Calculated properties

Zn2PBr, sheet, -1.5% uniaxial strain along a shortest lattice vector
functional: DFT-PBEsol
mean distance to the nearest neighbour: 2.347 Å
height between the outermost atoms: 3.636 Å
shortest distance from P to its first shell of neighbours: 2.249 Å
longest distance from P to its first shell of neighbours: 2.282 Å
transverse strain in the plane: 0.718 %